[PET-OMAD-S (machine-learned potential)] WPt2Cu (space group P4/mmm): elastic constant C44 = 129.1 GPa, Poisson's ratio (Hill average) = 0.309, longitudinal speed of sound in a polycrystal = 4.441 km/s, transverse speed of sound in a polycrystal = 2.335 km/s, elastic Debye temperature = 321.1 K